Computed values

[r2SCAN meta-GGA] Cu3Au-type Pt3Sc: phonon-limited resistivity at 300 K along the best direction in r2SCAN = 16.30 μΩ cm, ratio of the highest to the lowest resistivity by direction in r2SCAN = 1, phonon-limited resistivity at 77 K by Ziman's formula in r2SCAN = 3.03 μΩ cm, rise of the phonon-limited resistivity with temperature at 300 K in r2SCAN = 0.35 % per K, Drude lifetime of the electrons at 300 K = 12.1 fs, plasma energy in r2SCAN = 4.97 eV
[r2SCAN meta-GGA] orthorhombic WSc2O6 (space group P2_12_12, No. 18) (remark: without LO-TO splitting): highest zone-center phonon = 848 cm⁻¹
[rev-vdW-DF2] orthorhombic ScOBr (space group Pmmn, No. 59): energy above competing phases = -34 meV/atom
[r2SCAN meta-GGA] tetragonal ZnLiRbS2 (space group I-4m2, No. 119): density = 3.41 g/cm³, energy above competing phases = -39 meV/atom, cohesive energy = 3.27 eV/atom
[r2SCAN meta-GGA] cubic Be23Hf6 (space group Fm-3m, No. 225): formation energy = -0.20 eV per atom
[r2SCAN meta-GGA] aragonite-type PbCO3: static dielectric constant = 26.8; vs experiment: static permittivity = 18.6 (298 K, at 100 MHz)
[r2SCAN meta-GGA] hexagonal PaCuLa2O6 (space group P6_3/mmc, No. 194), temperature: 300: lattice thermal conductivity in its best direction at 300 K by the Boltzmann equation in r2SCAN = 8.57 W/(m K), lattice thermal conductivity in r2SCAN at 300 K in the worst direction = 6.21 W/(m K), ratio of the lattice thermal conductivity in r2SCAN at 300 K in the best direction to that in the worst = 1.4, mean lattice thermal conductivity with one isotope of each element at 300 K by the Boltzmann equation in r2SCAN = 7.81 W/(m K), mean width of the phonons, as a share of their frequency, in r2SCAN at 300 K = 2.2 %, share of the lattice thermal conductivity that is tunnelling between modes at 300 K by the Boltzmann equation in r2SCAN = 5 %
[PBEsol, harmonic] TaPtSi (space group Pnma), element: Pt: root-mean-square displacement of Pt along one axis at 298 K by PBEsol = 0.069 Å